Calculated properties

B3LYP-D4/C-PCM run on hydrolysis of the Zr–O bond in the ZrO2 cluster model Zr(OH)F2-OZr(OH)3 by H2O in aqueous solution, hydrolytic cleavage in neat water with 3 additional explicit waters (remark: this method missed its lab check; the metal has fewer neighbors than in many solids, so may react far more easily than its film; the metal may hold too few waters; ωB97M-V's barriers on metals are below measured ones; forms with a further bridge, which can be much lower, were left out) finished: Gibbs free energy increase at 25 °C between the two points that define the ωB97M-V barrier = 51.7 kJ mol⁻¹
optB88-vdW//rev-vdW-DF2 run on the reaction AlH2(Cp)* → AlH(Cp)* + H* on Al/Cu-terminated θ-CuAl2(101) (remark: this method puts whole depositions too far uphill) finished: ΔE_rxn (species adsorbed separately) = -0.19 eV
G0W0@ωB97X-D3(BJ)//ωB97X-D3(BJ) run on gaseous CoCl2(OH), name: dichloro(hydroxo)cobalt (remark: not checked against measurements) finished: electron binding energy of occupied level 25, numbered downward from the highest with degenerate levels taken together = 31.7 eV
r²SCAN+rVV10//rev-vdW-DF2 run on reaction Co(acac)3* → Co(CH3C(O)CC(CH3)O)(acac)2* + H* on Co/Si-terminated CoSi2(110), acac: acetylacetonate (remark: this method puts whole depositions too far uphill) finished: ΔE_rxn (species adsorbed separately) = -1.36 eV
LAK on r²SCAN geometries run on amorphous 1:1:2 indium-gallium-zinc oxide, O atom (bonded to 1 In and 3 Zn; to 1 In and 2 Zn without the defect; 3.88 Å from the defect) at an O vacancy (charge +2; the missing O was bonded to 1 In and 2 Zn; nearest metals Zn at 2.0 Å, Zn at 2.4 Å, In at 2.7 Å, Ga at 3.1 Å and Ga at 3.5 Å) (remark: such values missed their lab check; a learned potential made the glass) finished: ¹⁷O NMR quadrupolar coupling parameter C_Q = -3.63 MHz
rev-vdW-DF2 run on atomic F adsorbed on Al-terminated Al3Ta(110) precovered with 2.9 I per nm², 1.4 nm² cell (remark: this method missed its lab check on clean surfaces) finished: adsorption energy (negative values indicate binding) = -5.42 eV, ΔE_ads relative to the clean surface (positive = weaker adsorption) = 0.17 eV
PBEsol run on B diffusion along the Σ17 (530)[001] symmetric tilt grain boundary in bcc W (remark: the same calculation in r2SCAN missed its lab check) finished: solute segregation energy from the preferred site in bulk tungsten (negative for binding) = -3.86 eV
r²SCAN on HSE06 geometries run on Ge (germanium), Si(Ge)–S(Ge) center, at the measured lattice, charge +1, spin 1/2, about Cs symmetry, nucleus: Ge with 4 Ge at 2.42 to 2.44 Å, 2.42 Å from the atom with the most spin (remark: the isotropic part lacks core polarization) finished: a_iso(⁷³Ge) = -1.32 MHz, uniaxial part (A∥ − A_iso)/2 of the Ge-73 hyperfine tensor = -1.34 MHz
PBE0-D3(BJ)/SMD//B3LYP-D4 run on solution-phase (water) cleavage of Si-H in cluster Si(CH3)3-H representing H-rich SiC or SiCO, by HF2⁻, 3 additional explicit water molecules, 1 M etchant, direct pathway without adduct formation (remark: this method missed its lab check) finished: ΔG(separated reactants → reactant complex) at 25 °C = 26.3 kJ mol⁻¹, Gibbs energy of activation Δ‡G from separated reactants (silicon–fluorine bond formation, silicon–hydrogen bond cleavage and hydrogen transfer, T = 25 °C) = 100.3 kJ mol⁻¹, G_rel of the product complex (25 °C, reference: infinitely separated reactants) = -43.6 kJ mol⁻¹
ωB97M-V/C-PCM//B3LYP-D4 run on the aqueous cleavage of the In-O bond of In(OH)2(H2O)-OSn(OH)3 (a cluster model of an oxide of In, Ga, Zn or Sn, such as IGZO or ITO) by HF with H3O⁺, 3 further explicit waters, etchant at 1 mol/L, its parts already together, a path on which the metal first binds the new group (remark: this method missed its lab check; includes the metal's uptake of water; the metal may hold too few waters; forms with a further bridge, which can be much lower, were left out) finished: G(TS1) − G(separated reactants) for In–F formation at 25 °C = -145.7 kJ mol⁻¹, Gibbs free energy of TS2 (In–O bond cleavage) relative to the separated reactants at 25 °C = -157.7 kJ mol⁻¹
ωB97X-D3(BJ) run on gas-phase reaction MoO2(acac)2 + Si(NH2)3 → MoO(acac)2 + Si(O)(NH2)3, second reactant: a molecular model of a K centre, which is a threefold Si with an unpaired electron; surface modeled: silicon nitride; acac: acetylacetonate finished: Hirshfeld charge of Mo in the first product = 0.67 e, newly formed Si–O bond distance in product 2 = 1.67 Å, second-product Mayer bond order for the newly created Si–O bond = 1.16, Hirshfeld charge on Si in the second product = 0.47 e
r²SCAN+rVV10 with HSE06 band edges run on rhombohedral antimony(III) telluride, Nb(Sb) center (remark: an unsure finite-size correction; a charge may not be stable; such peaks were too low in GaN; this method missed its lab check on levels) finished: peak emission energy E_em for electron capture at charge +1 (if radiative) = 0.20 eV
r²SCAN run on α-Al2O3 [R-3c], interstitial N, charge +3 finished: nitrogen–oxygen distance for the 3 closest oxygen neighbors = 1.44 Å, radial force constant k_r between N and each of its 3 nearest O neighbours = 9.8 eV/Å², distance between N and its nearest Al neighbour = 2.16 Å, bond-stretching force constant k between N and its nearest Al neighbor = 4.1 eV/Å², separation of nitrogen from its 2nd nearest neighbouring aluminum atom = 2.29 Å, N–Al stretching force constant for the 2nd nearest Al atom = 6.2 eV/Å²
HSE06-D3(BJ)//r²SCAN+rVV10 run on hydroxylated anatase-phase TiO2 (001), terminal OH site density 4.7 per nm², reaction O-H* + AlMe2(OiPr) → O-AlMe(OiPr)* + CH4 (first ligand exchange), surface supercell of 1.28 nm² (remark: r2SCAN+rVV10 missed its lab check on barriers; a barrierless path may exist) finished: activation energy from the adsorbed state = 0.76 eV, E_TS relative to separated reactants = -1.49 eV, ΔE‡_rev (adsorbed products) = 1.64 eV
TASK on r²SCAN geometries run on InAs (F-43m) with Cl on 6.25% of the As sites (1.1×10²¹ cm⁻³), periodic array of neutral dopants, at the undoped r2SCAN+rVV10 lattice, site symmetry mm2, no spin-orbit coupling (remark: not checked against measurements; the host is distorted throughout the cell) finished: host-core-aligned shift of the valence band maximum (VBM) with doping = -0.120 eV, spectral weight retained by the valence band edge = 79 %, VBM weight on Cl = 1.1 %
r²SCAN+rVV10 run on α-cristobalite SiO2(101) with a single-silanol density of 4.9 nm⁻², band of the Si-O stretch of OH bonded to Si (mixed with the bend of OH bonded to Si; motion of the slab's own bonds; the lower in wavenumber of 2 such; 2 modes per cell) at the reacting site before the step O-SiMe3* + ZrCp(NMe2)3 → O-Zr(C5H5)(NMe2)2* + SiMe3(NMe2) (earlier: SiMe3(NMe2) binds at O-H and loses NMe2 as HNMe2), simulation cell of 1.6 nm² finished: mean length of the bonds involved in the stretch = 1.631 Å, k_∥ (Cartesian, interatomic, along the bond) = 26.1 eV/Å², contribution of the assigned motion to the band = 55 %
r²SCAN on r²SCAN+rVV10 geometries run on bare (-111) surface of monoclinic ZrO2, surface Zr atom (bonded to 6 O, and to N of the adsorbate; 0.8 Å below the adsorbate-free surface's top heavy atom; one of 2 alike) beside intact adsorbed Zr(NEtMe)4, θ = 0.75 nm⁻² finished: Q_Bader of Zr (ground state) = 2.63 e, Q_Bader of Zr (final state, incl. core-hole charge) = 2.65 e, spread of initial-state Zr 3d5/2 binding-energy shifts over like sites (maximum minus minimum) = 0.18 eV
optB88-vdW//rev-vdW-DF2 run on the reaction CH3N(CH2)CH2CH2N(CH3)CH3* → CH3N(CH)CH2CH2N(CH3)CH3* + H* on Al-terminated Ni2Al3(10-11) (remark: not checked against measurements) finished: ΔE_rxn (species adsorbed separately) = 0.03 eV
r²SCAN+rVV10 run on clean AlN(10-10), surface N atom (bonded to 3 Al, and to Ga of the adsorbate; level with the adsorbate-free surface's top heavy atom) beside intact adsorbed GaEt3, θ = 1.08 nm⁻² (remark: at best metastable, as a reacted form is lower) finished: N-Al bond length (min) = 1.86 Å, maximum bond distance r_max(N–Al) = 1.88 Å, N(surface)-Ga(adsorbate) bond distance = 1.97 Å
ωB97M-V//ωB97X-D3(BJ) run on the gas-phase reaction MoCp2 + Si(NH2)4 → MoH(NHSi(NH2)3)Cp2, second reactant: a molecular model of an amino group; surface modeled: silicon nitride (remark: not checked against measurements) finished: Gibbs free energy change for the reaction at 100 °C and 1 bar = 21.5 kJ mol⁻¹
rev-vdW-DF2 run on CdI2-type ZnBr2 layer stacked antiparallel on HfSe2 in the AbC AcB configuration, stacking order: bottom → top, anions: uppercase, in-plane lattices: strained to match (remark: not checked against measurements; sensitive to the choice of valence shells) finished: interlayer separation measured between the facing planes of atoms = 3.156 Å
r²SCAN run on Ru2Al3 [I4/mmm], Li migration by the vacancy mechanism, on Al's site, paired with a vacancy of Al (remark: not checked against measurements; an upper bound; activation energies built on it missed their lab check) finished: migration barrier within the (001) plane = 0.92 eV, upper limit on the migration energy for diffusion in all three dimensions = 2.90 eV, energy of the highest solute–vacancy exchange transition state above the lowest-energy solute–vacancy pair = 0.31 eV
rev-vdW-DF2//r²SCAN+rVV10 run on GaN(10-10) (one NH2 per top Ga, one H per top N) after HCl adsorption of 1.0 nm⁻², removal of one surface atom as NH3(g), cell area 0.99 nm² (remark: not checked against measurements; an upper bound) finished: E_removal (easiest site found, any ligands from the surface) = 0.43 eV
r²SCAN+rVV10//rev-vdW-DF2 run on the reaction Mo(CO)2* → Mo(CO)* + CO* on Mo(110) precovered with 11.6 C per nm², 1.12 nm² cell (remark: this method puts whole depositions too far uphill; the surface itself rearranges; the layer rearranges into a lower form than its reference; the layer has a lower arrangement that the search missed; the search may have missed a lower arrangement of the layer; may include a further rebuilding of the surface) finished: ΔE_rxn (species adsorbed separately) = 0.41 eV